DFT results

1. Hf3ZrO8 (I-42m): DFT-r2SCAN mean Bader atomic volume of hafnium 9.8 Å^3, mean Bader atomic volume of zirconium 9.8 Å^3, mean Bader atomic volume of oxygen 11.8 Å^3
2. monoclinic Ba4RhAu (No. 15): r2SCAN+rVV10 Ba 5p orbital occupancy per atom 6.0, occupied Ba 5p band centre relative to EF -14.17 eV, Rh 4d orbital occupancy per atom 9.1, occupied Rh 4d band centre relative to EF -1.91 eV, Au 5d orbital occupancy per atom 9.8, occupied Au 5d band centre relative to EF -4.85 eV